## Cu6CaSb4 [P3], neutral Sb vacancy (VSb) (7-fold site), calculated in a cell of 33 atoms
DFT (LDA) results
mean density of states in a window of roughly ±0.4 eV centred on E_F: 0.329 states/eV per atom

## AgCu6In [P-6m2], neutral O interstitial, 24-atom cell, from the pure elements
DFT-r2SCAN results
ΔE_f: -0.44 eV